DFT (r2SCAN) gives a Si dangling bond (backed by two Ge and one O) with added SH near the interface of HfO2/SiO2 on Si0.75Ge0.25(001) strained to Si (0.4-Å depth in Si₀.₇₅Ge₀.₂₅ relative to interface 4, where the lower (001) face of Si₀.₇₅Ge₀.₂₅ meets SiO₂) (remark: one site in one model; this method missed its lab check) a relaxed S-H bond length, charge 0 of 1.345 Å, a harmonic-approximation S-H stretch wavenumber ν̃ at q = 0 of 2658 cm-1, an anharmonic S-H stretch wavenumber, charge state 0 of 2555 cm-1, a harmonic S–D stretching frequency, charge state 0 of 1909 cm-1 and an anharmonic S-D stretch wavenumber at charge state 0 of 1856 cm-1.